Computed values

Compound & System & Functional & Remark & Result \\
\hline
non-crystalline SiO2 with 1 mol of OH per 6 mol of Si (simulation cell Si36O75H6) & one CO2 molecule, at the migration bottleneck of one glass model, centred 0.7 Å from the nearest atom before gas insertion, tightest contact 1.97 Å from guest O to host H & r2SCAN on r2SCAN+rVV10 geometries & not checked against measurements; the glass is a bond-switching model; a lower path may be missing & E_TS − E_gas for permeation (TS: highest point of the easiest path through the glass, gas: free-gas reference state) 0.82 eV; bottleneck energy of the easiest diffusion path through the glass, relative to the most stable site 0.98 eV \\
densified non-crystalline SiO2 & one triplet O2 molecule & PBE0-D3(BJ) on r2SCAN+rVV10 geometries & not checked against measurements; the glass is a bond-switching model; the search can miss sites where the gas takes an electron or reacts; in some cells a lower path may be missing & 5-cell median of the bottleneck energy on the easiest permeation path through the glass, relative to the permeant in vacuum 1.76 eV; overall diffusion barrier along the optimal minimum-energy path (MEP) through the glass, referenced to the lowest-energy site (5-cell median) 1.70 eV \\
amorphous Si40O40N18C10H14 cell representing SiOCN with 11 at.% H & one Ne atom, diffusion bottleneck of a single cell, in an Si7N2O5 ring, centered 1.73 Å from the closest atom of the guest-free glass, closest contact d(Ne–O) = 2.31 Å & PBE0-D3(BJ) on r2SCAN+rVV10 geometries & not checked against measurements; the glass is a bond-switching model & E_TS − E_gas for permeation (TS: highest point of the easiest path through the glass, gas: free-gas reference state) 1.14 eV; bottleneck energy of the easiest diffusion path through the glass, relative to the most stable site 1.22 eV \\
porous carbon-doped oxide (SiCOH) with a methyl-to-silicon ratio of 2:3 (Si27C18O45H54 supercell) & one Cl2 molecule & rev-vdW-DF2 on r2SCAN+rVV10 geometries & not checked against measurements; the glass is a bond-switching model; for the intact gas, which may also react with the glass; in some cells what the saddle joins is unconfirmed, or one of the path's saddles is unconfirmed, so the barrier may be too low, or the top is approximate, as no saddle converged, or a lower path may be missing, or the barrier is only a lower bound for its path & 5-cell median of the bottleneck energy on the easiest permeation path through the glass, relative to the permeant in vacuum -0.25 eV; overall diffusion barrier along the optimal minimum-energy path (MEP) through the glass, referenced to the lowest-energy site (5-cell median) 0.18 eV \\
a-Si4O5N2 & one CH4 molecule, diffusion bottleneck of a single cell, in an Si6N3O3 ring, centered 1.97 Å from the closest atom of the guest-free glass, closest contact d(H–O) = 1.89 Å & PBE0-D3(BJ) on r2SCAN+rVV10 geometries & not checked against measurements; a learned potential made the glass & E_TS − E_gas for permeation (TS: highest point of the easiest path through the glass, gas: free-gas reference state) 2.23 eV; bottleneck energy of the easiest diffusion path through the glass, relative to the most stable site 2.55 eV \\
hydrogenated amorphous silicon-carbon alloy (a-SiC:H) with 42 at.% H (model composition Si40C44H60) & one HCl molecule, in the limiting constriction of one cell, whose centre lies 1.48 Å from the nearest atom of the undistorted network, shortest contact 0.96 Å for H···H & r2SCAN+rVV10 & not checked against measurements; the glass is a bond-switching model; for the intact gas, which may also react with the glass; the gas reacts beyond the saddle & E_TS − E_gas for permeation (TS: highest point of the easiest path through the glass, gas: free-gas reference state) 2.41 eV; bottleneck energy of the easiest diffusion path through the glass, relative to the most stable site 2.17 eV; zero-point vibrational energy correction to the permeation barrier height 0.04 eV \\
amorphous Si28B24N54C8H10 cell representing SiBCN with 8 at.% H & one CO molecule, bottleneck ring of one model cell (4 Si, 4 B, 2 C, 6 N), center-to-nearest-atom distance 1.84 Å in the undisturbed glass, minimum contact distance 1.88 Å (O···H) & r2SCAN on r2SCAN+rVV10 geometries & not checked against measurements; the glass is a bond-switching model; for the intact gas, which may also react with the glass & E_TS − E_gas for permeation (TS: highest point of the easiest path through the glass, gas: free-gas reference state) 1.18 eV; bottleneck energy of the easiest diffusion path through the glass, relative to the most stable site 1.35 eV \\
PSG with a 1:8 P:Si atomic ratio (modeled as Si32P4O74) & one Xe atom, closest guest–host pair Xe···O at 2.74 Å, in one cell's bottleneck, bounded by a ring of 8 Si plus 8 O and centred 1.81 Å from the nearest atom of the glass without the guest & rev-vdW-DF2 on r2SCAN+rVV10 geometries & not checked against measurements; the glass is a bond-switching model & E_TS − E_gas for permeation (TS: highest point of the easiest path through the glass, gas: free-gas reference state) 2.53 eV; bottleneck energy of the easiest diffusion path through the glass, relative to the most stable site 2.65 eV \\
FSG (SiOF) with 7 at.% F (modeled as Si36F8O68) & one Ne atom & rev-vdW-DF2 on r2SCAN+rVV10 geometries & not checked against measurements; the glass is a bond-switching model; in some cells the top is approximate, as no saddle converged & 5-cell median of the bottleneck energy on the easiest permeation path through the glass, relative to the permeant in vacuum 0.27 eV; overall diffusion barrier along the optimal minimum-energy path (MEP) through the glass, referenced to the lowest-energy site (5-cell median) 0.37 eV \\
amorphous sp²-bonded BN & one Xe atom & PBE0-D3(BJ) on r2SCAN+rVV10 geometries & not checked against measurements; the glass is a bond-switching model & 5-cell median of the bottleneck energy on the easiest permeation path through the glass, relative to the permeant in vacuum 4.28 eV; overall diffusion barrier along the optimal minimum-energy path (MEP) through the glass, referenced to the lowest-energy site (5-cell median) 4.43 eV \\
non-crystalline SiCN hydrogenated to 39 at.% H (cell formula Si36N22C28H54) & one NH3 molecule, one simulation cell's bottleneck, Si12C5N7 ring, centered 1.38 Å from the closest atom of the pristine glass, closest contact H···H = 1.83 Å & PBE0-D3(BJ) on r2SCAN+rVV10 geometries & not checked against measurements; the glass is a bond-switching model; a lower path may be missing & E_TS − E_gas for permeation (TS: highest point of the easiest path through the glass, gas: free-gas reference state) 1.11 eV; bottleneck energy of the easiest diffusion path through the glass, relative to the most stable site 1.72 eV \\
OSG (SiCOH) with one methyl group per three Si atoms (modeled as Si30C10O55H30) & one Ne atom, at the migration bottleneck of one glass model, centred 2.1 Å from the nearest atom before gas insertion, tightest contact 2.25 Å from guest Ne to host H & rev-vdW-DF2 on r2SCAN+rVV10 geometries & not checked against measurements; the glass is a bond-switching model & E_TS − E_gas for permeation (TS: highest point of the easiest path through the glass, gas: free-gas reference state) 0.21 eV; bottleneck energy of the easiest diffusion path through the glass, relative to the most stable site 0.31 eV \\
organosilicate glass (SiCOH) with 25% of the bridging O atoms replaced by CH2 (Si32C16O48H32 supercell) & one N2 molecule, one cell's bottleneck, 12 Si/3 C/9 O ring, center 1.72 Å from nearest pristine-glass atom, min. contact 2.23 Å (N–H) & rev-vdW-DF2 on r2SCAN+rVV10 geometries & not checked against measurements; the glass is a bond-switching model & E_TS − E_gas for permeation (TS: highest point of the easiest path through the glass, gas: free-gas reference state) 0.28 eV; bottleneck energy of the easiest diffusion path through the glass, relative to the most stable site 0.55 eV \\
a-Si2N2O & one H2 molecule, diffusion bottleneck of a single cell, in an Si7N5O2 ring, centered 1.96 Å from the closest atom of the guest-free glass, closest contact d(H–O) = 1.99 Å & r2SCAN on r2SCAN+rVV10 geometries & not checked against measurements; a learned potential made the glass & E_TS − E_gas for permeation (TS: highest point of the easiest path through the glass, gas: free-gas reference state) 1.29 eV; bottleneck energy of the easiest diffusion path through the glass, relative to the most stable site 1.14 eV \\